Simulation summary

amorphous InGaZnO4 of low density (5.53 g/cm³), 96 O atoms, defect-free, quenched sample 2; LAK on r²SCAN geometries (remark: such values missed their lab check; a learned potential made the glass); mean size of the quadrupole coupling C_Q of ¹⁷O (over all) 3.47 MHz; mean size of the quadrupole coupling C_Q of ¹⁷O (over the 49 bonded to 3 metals) 4.31 MHz; mean size of the quadrupole coupling C_Q of ¹⁷O (over the 47 bonded to 4 metals) 2.60 MHz